Calculated properties

the reaction PtO(Cp)* → Pt(Cp)* + O* on Pt(111) by harmonic transition-state theory on RPBE//rev-vdW-DF2 (remark: an adsorbate's ring lies on the surface, and has nearly left its metal) => log10 of the rate constant of the forward reaction in s⁻¹ at 200 °C 11.0, log10 of the rate constant of the forward reaction in s⁻¹ at 300 °C 11.5, log10 of the rate constant of the forward reaction in s⁻¹ at 400 °C 11.8
rutile germanium dioxide, point defect Mn(Ge), charge 0, spin 3/2, about D2h symmetry, nucleus: O with 3 Ge at 1.88 to 1.91 Å, 3.93 Å from the atom with the most spin, mean of 8 alike by HSE06 => a_iso(¹⁷O) -0.31 MHz, anisotropic ¹⁷O hyperfine coupling constant b (A∥ = a + 2b) -0.24 MHz, ¹⁷O quadrupole coupling constant 8.02 MHz, EFG asymmetry (Vxx − Vyy)/Vzz 0.08, local spin population from Voronoi analysis 0.001 electrons, Np↑ − Np↓ in the atom's PAW sphere 0.001 electrons
fluorinated (0001) surface of α-Al2O3 with 15.3 bridging F per nm², recoil ejection of F from the surface, kick 50° from the outward normal at a random open azimuth to the F atom, which has 2 F-Al bonds to the surface and is outermost, 1.37 nm² cell at 0 K, one trajectory after a recoil of 13.18 eV by r²SCAN molecular dynamics => local magnetic moment in the atomic spheres of the F at 7.28 fs 0.00 Bohr magnetons, local magnetic moment in the atomic spheres of the F at 15.13 fs 0.00 Bohr magnetons, local magnetic moment in the atomic spheres of the F at 23.52 fs 0.00 Bohr magnetons, local magnetic moment in the atomic spheres of the F at 31.73 fs 0.00 Bohr magnetons, local magnetic moment in the atomic spheres of the F at 42.78 fs 0.21 Bohr magnetons, local magnetic moment in the atomic spheres of the F at 53.5 fs 0.28 Bohr magnetons
4H-silicon carbide, As(Si)-Cl(C) complex, 4H polytype, charge 0, on the Si site with 4 C at 1.89 to 1.90 Å and the C site with 4 Si at 1.88 to 1.90 Å, atom: As with 3 C at 1.91 to 1.92 Å and 3 Si at 2.52 Å, part of the defect by r²SCAN ΔSCF (remark: such values missed their lab check; less sure, as charge may have moved towards the hole) => As 3d XPS chemical shift vs. As on the Si site (q = +1) -1.78 eV, final-state component of the As 3d CLS (vs. As_Si with q = +1) -0.15 eV
hexagonal indium phosphide (P6_3mc), wurtzite structure, in tension along [10-10], other stresses relaxed by r²SCAN (remark: not checked against measurements) => engineering tensile strain at peak stress 18.4 %
amorphous oxide with a metal composition of In:Ga:Zn = 3:1:1, O atom (bonded to 3 In and 1 Zn at 1.96 to 2.18 Å), defect-free, quenched sample 7 by HSE06 on r²SCAN geometries (remark: such values missed their lab check; a learned potential made the glass) => oxygen-17 quadrupolar coupling C_Q 1.51 MHz
adsorbate-free W(110) surface, ordered monolayer of the carboxylic acid C8H8O2 (R-COOH → RCOO* + ½ H2, R = benzyl), 3.54 molecules per nm², 1 per cell by r²SCAN+rVV10 on rev-vdW-DF2 geometries (remark: this kind of calculation missed its lab check; such changes were mostly too negative) => work function shift relative to the uncoated surface -1.91 eV
amorphous In-Zn mixed oxide with a molar In-to-Zn ratio of 1:3, In atom (bonded to 6 O at 2.10 to 2.52 Å), defect-free, quenched sample 5 by r²SCAN (remark: such values missed their lab check, which had only other elements; a learned potential made the glass) => C_Q(¹¹⁵In) 115 MHz, electric-field-gradient (EFG) asymmetry η 0.79
MoO2Cl2 on NH2/H-terminated GaN(10-10), one NH2 per top Ga and one H per top N, coverage 1.01 per nm², intact by ωB97M-V//r²SCAN+rVV10 (remark: not checked against measurements) => ΔE_ads (negative means binding) -1.78 eV
vitreous SrTiO3, reaction Ti-O + HCl → Ti-Cl + H-O of one molecule with one Ti-O bond, at one 1.79 Å bond picked for a low transition state, with the attacked Ti bonded to 5 O, and the leaving O to 2 Ti and 1 Sr at angles of 106° and 157° to the bond by r²SCAN+rVV10 (remark: this method missed its lab check on reaction energies; a learned potential made the glass; other bonds change too; the search is unsure in glasses with a metal; the molecule falls apart with no barrier; the attacked bond doesn't fully break) => energy of the product minus that of the free molecule plus the empty glass -0.93 eV
product complex (PC) for the ligand exchange Mo(CH2CHCH2)4(g) + Si2H6(g) → MoH(CH2CHCH2)3(g) + CH2CHCH2SiH2SiH3(g), singlet by ωB97X-D3(BJ) => silicon–carbon distance for the bond that the reaction forms 1.90 Å, Mayer bond order of the new Si–C bond made by the reaction 1.03
splitting of surface-bound HCOOH into surface-bound HCOO and one hydrogen adatom on rhodium (211) precovered with methylcyclopentadienyl at an areal density of 1.7 nm⁻², 1.78 nm² cell by rev-vdW-DF2 (remark: this method missed its lab check on clean surfaces' barriers; the layer has a lower arrangement that the search missed; the clean surface's cell may differ in width) => ETS(covered) − ETS(clean), both relative to the gas phase -0.14 eV
zinc oxide, point defect Sb(Zn), net spin 0 μB at charge +3 and 1 μB at charge +2, in a metastable form at charge +3 by r²SCAN (remark: one charge is never the lowest (negative U); from an extrapolated curve; such barriers missed their lab check, and real ones can be far lower) => Eb,n (classical, CC diagram, q = +3 before capture) 0.06 eV, nonradiative electron capture barrier in the Marcus approximation, charge state +3 before capture 0.03 eV, Marcus hole-capture barrier, q = +2 0.08 eV
bare monoclinic HfO2(001), surface Hf atom (bonded to 5 O, and to F of the adsorbate; 0.9 Å below the adsorbate-free surface's top heavy atom; Hf-O 1.92 to 2.41 Å, Hf-adsorbate F 2.08 Å) beside reacted hexafluorobutadiene (split into C4F4 (on Hf and O) and 2 × F (on Hf)), coverage 0.95 per nm² by HSE06 ΔSCF on r²SCAN+rVV10 geometries (remark: its lab check passed, but had no case like this; the surface is metastable, as it has a lower form; its calibration, in a metal, may not carry over; other products may be lower; less sure for a transition metal in a compound) => Hf 4f7/2 core ionization energy (relative to the vacuum level of the surface with no adsorbate, calibrated using one experimental peak) 22.45 eV
zircon (ZrSiO4), point defect Au(i) by HSE06 (remark: a lower state may be missing; the guest may have taken a host atom's site; the carriers may be the host's own; a further charge may be stable; this method missed its lab check) => lowest stable charge state -1 e
AlN(10-10), with one OH on each top Al and one H on each top N, N atom (in C8H25HfN4; bonded to 2 C and Hf; one of 3 alike) of reacted Hf(NMe2)4 (split into C6H18HfN3 (on O) and C2H7N (with H from the slab, with no bond to the surface)), coverage 1.08 per nm² by PBEsol ΔSCF on r²SCAN+rVV10 geometries (remark: not checked against measurements; the surface is metastable, as it has a lower form; other products may be lower) => N 1s binding energy minus that of N bonded to 2 C and one Hf in Hf(NMe2)4 gas -1.33 eV
hydroxylated (101) face of α-cristobalite SiO2 with 4.9 OH nm⁻² present as single silanols, band of the C-H stretch of CH bonded to two C and O (2 modes per cell) at the reacting site after the step O-SiMe3* + [AlMe2(OiPr)]2 → O-Al2Me3(OiPr)2* + SiMe4 (earlier: SiMe3(NMe2) binds at O-H and loses NMe2 as HNMe2), 1.6 nm² cell by GGA-PBEsol (remark: the product may have lower forms) => bond length averaged over the stretching bonds 1.108 Å
hydrogen-covered silicon (111) surface, reaction Si(SiH3)4(g) + H* → Si(SiH3)3* + SiH4(g) (exchange with a surface group; the two bonds swap partners) at a surface Si atom, 1.15 nm² cell by rev-vdW-DF2//r²SCAN+rVV10 (remark: not checked against measurements) => activation barrier relative to the adsorbed state 2.58 eV, energy of the transition state above the separated reactants 2.21 eV, energy barrier of the reverse surface reaction, from adsorbed products 2.77 eV, overall energy barrier including desorption (largest rise from any state to a later one) 2.58 eV
amorphous In-Ga mixed oxide with a molar In-to-Ga ratio of 1:5, O atom (bonded to 1 In and 2 Ga; 3.09 Å from the defect) at interstitial H (charge -1; as a hydroxyl; nearest metals Ga at 2.6 Å, Ga at 2.7 Å, Ga at 2.8 Å, Ga at 2.9 Å and Ga at 3.0 Å) by LAK on r²SCAN geometries (remark: such values missed their lab check; a learned potential made the glass; metals trap two of the electrons, and in HSE06 such forms are almost never as stable as charge +1; includes a lasting rearrangement of the glass) => oxygen-17 quadrupolar coupling C_Q 5.30 MHz
amorphous In-Zn mixed oxide with a molar In-to-Zn ratio of 1:2, In atom (bonded to 5 O; 2.68 Å from the defect) (the higher in shift of 2 such) at interstitial H (charge -1; as a hydroxyl; nearest metals Zn at 2.5 Å, Zn at 2.6 Å, Zn at 2.6 Å, In at 2.7 Å and In at 2.7 Å) by r²SCAN (remark: not checked against measurements; a learned potential made the glass; it may ionize in a larger cell; metals trap two of the electrons, and in HSE06 such forms are almost never as stable as charge +1; includes a lasting rearrangement of the glass; without the cell's charged background, about 0.2 eV higher per unit of positive charge; with the core hole its sign may differ) => initial-state In 1s core-level binding energy shift relative to the In average in the defect-free film 0.62 eV, initial-state contribution to the In 1s binding energy shift, referenced to the same atom with no defect present 0.12 eV
ZnS in the flat-layer P6_3/mmc-type hexagonal structure (planarity imposed), 8.33% of cation sites occupied by Cd, stress-free, one quasi-random Zn44Cd4S48 cell by r²SCAN+rVV10 => ECN(Zn) 3.3, mean bond length at Zn sites 2.303 Å, ECN(Cd) 4.2, mean bond length at Cd sites 2.545 Å, ECN(S) 3.4, mean bond length at S sites 2.319 Å
pristine (010) facet of β-phase Ga2O3, surface O atom (bonded to 2 Ga, and to Hf of the adsorbate; 0.1 Å below the adsorbate-free surface's top heavy atom) beside the adsorbed product of the step Hf(NMe2)4 → Hf(NMe2)3* + NMe2*, coverage 0.73 per nm² by r²SCAN ΔSCF on r²SCAN+rVV10 geometries (remark: its lab check passed, but had no case like this; the surface is metastable, as it has a lower form; the product may have lower forms) => O 1s core ionization energy (relative to the vacuum level of the surface with no adsorbate, calibrated using one experimental peak) 536.81 eV, O 1s binding energy shift relative to the substrate peak 0.47 eV, O 1s initial-state shift vs. the substrate line 0.66 eV, final-state relaxation term in BE(O 1s) − BE(substrate O 1s) -0.19 eV
RuSi (Pm-3m), under a constant hydrostatic pressure of 4 GPa, in shear on (110) along [001], other stresses relaxed, stress and strain counted from the hydrostatic state by r²SCAN (remark: past the first instability in r2SCAN) => min. Ru-Si distance at max. stress (neighbors defined at zero strain) 2.38 Å, largest separation of initially neighbouring ruthenium and silicon atoms at the highest stress reached 3.01 Å, smallest ruthenium–ruthenium separation at maximum stress between atoms that were neighbours at zero strain 2.95 Å, largest separation of initially neighboring ruthenium atoms at the highest stress reached 3.01 Å, smallest silicon–silicon separation at maximum stress between atoms that were neighbours at zero strain 2.95 Å, largest separation of initially neighboring silicon atoms at the highest stress reached 3.01 Å
tetragonal molybdenum disilicide (I4/mmm), migration of the H interstitial, no tunneling, direction unspecified by r²SCAN + harmonic transition-state theory (remark: not checked against measurements) => diffusivity of deuterium relative to protium at 100 °C 0.90, diffusivity of deuterium relative to protium at 400 °C 0.80, diffusivity of deuterium relative to protium at 800 °C 0.75